With transition-state theory on r2SCAN+rVV10, we obtain for the reaction Zr-O + NH3 → Zr-NH2 + H-O of one molecule with one Zr-O bond in amorphous Zr2Al2O7 (at one 2.17 Å bond picked for a low transition state, with the attacked Zr bonded to 7 O, and the leaving O to 1 Al and 2 Zr at angles of 99° and 138° to the bond) (remark: not checked against measurements; a learned potential made the glass; may be several orders of magnitude too high; the search is unsure in glasses with a metal; rough, as the saddle's unstable mode wasn't resolved; the attacked bond doesn't fully break; no tunnelling or back reaction) a lg k at 25 °C (rate constant k in s⁻¹, reactant molecule already beside the bond) of -6.4 and a log10 of the rate in s⁻¹, normalized per bond, at the equilibrium gas loading for 1 bar and 25 °C of -12.9.